crystal; system; theory; calculated band gap [eV]
SnS2; two-dimensional (2D) nanosheet; HSE; 2.51